{"compound": "In2GeS", "space_group": "I-42d, #122", "method": "r2SCAN+rVV10", "crystal density [g/cm³]": 5.06, "energy above the convex hull of competing phases [meV per atom]": 32, "E_coh per atom [eV per atom]": 3.42}
{"compound": "ordered Zr0.75Ti0.25B2", "space_group": "Pmmm, #47", "method": "r2SCAN meta-GGA", "crystal density [g/cm³]": 5.71, "energy above the convex hull of competing phases [meV per atom]": 29, "E_coh per atom [eV per atom]": 6.99, "density of states at the Fermi level [per eV per atom]": 0.10}
{"compound": "Sr3YFeN4 (strontium yttrium iron nitride)", "space_group": "P-1, #2", "method": "r2SCAN meta-GGA", "crystal density [g/cm³]": 5.00, "energy above the convex hull of competing phases [meV per atom]": 98, "E_coh per atom [eV per atom]": 4.67, "density of states at the Fermi level [per eV per atom]": 0.09}
{"compound": "YFeScCrN4", "space_group": "C2/m, #12", "method": "r2SCAN meta-GGA", "crystal density [g/cm³]": 5.71, "E_coh per atom [eV per atom]": 5.67, "density of states at the Fermi level [per eV per atom]": 0.171}
{"compound": "CuHfSnO5", "space_group": "P21", "method": "r2SCAN+rVV10", "crystal density [g/cm³]": 7.80, "energy above the convex hull of competing phases [meV per atom]": 75}
{"compound": "Ag4P3 (silver phosphide)", "space_group": "P6/mmm, #191", "method": "r2SCAN+rVV10", "crystal density [g/cm³]": 6.03, "energy above the convex hull of competing phases [meV per atom]": 219, "E_coh per atom [eV per atom]": 3.14, "density of states at the Fermi level [per eV per atom]": 0.20}
{"compound": "ordered ThHf0.5Zr1.5Se3S3", "space_group": "Pm, #6", "method": "r2SCAN+rVV10", "crystal density [g/cm³]": 5.52, "energy above the convex hull of competing phases [meV per atom]": 102, "E_coh per atom [eV per atom]": 5.75}
{"compound": "MgTi3Se6 (magnesium titanium selenide)", "space_group": "C2/m, #12", "method": "r2SCAN+rVV10", "crystal density [g/cm³]": 4.95, "E_coh per atom [eV per atom]": 4.63, "density of states at the Fermi level [per eV per atom]": 0.502}
{"compound": "Li2Ba2B15", "space_group": "P4/mmm", "method": "r2SCAN meta-GGA", "crystal density [g/cm³]": 3.84, "energy above the convex hull of competing phases [meV per atom]": 18, "E_coh per atom [eV per atom]": 5.69, "density of states at the Fermi level [per eV per atom]": 0.06}
{"compound": "SbSiTe4", "space_group": "P-1, #2", "method": "r2SCAN+rVV10", "crystal density [g/cm³]": 5.47, "energy above the convex hull of competing phases [meV per atom]": 31, "E_coh per atom [eV per atom]": 3.02, "density of states at the Fermi level [per eV per atom]": 0.06}
{"compound": "In9B", "space_group": "C2/m", "method": "r2SCAN meta-GGA", "crystal density [g/cm³]": 7.13, "E_coh per atom [eV per atom]": 2.74, "density of states at the Fermi level [per eV per atom]": 0.40}
{"compound": "tellurium trioxide", "space_group": "Pm-3m, #221", "experimental value": "TeO3 (R-3c): density 5.07 g/cm³", "method": "r2SCAN+rVV10", "crystal density [g/cm³]": 5.49, "E_coh per atom [eV per atom]": 3.57, "density of states at the Fermi level [per eV per atom]": 0.227}